Task: estimate the DFT (r2SCAN) result for PaSc3Ru3 (space group R3m).
Answer: resistivity times mean free path along worst axis 51.6 ×10⁻¹⁶ Ω m²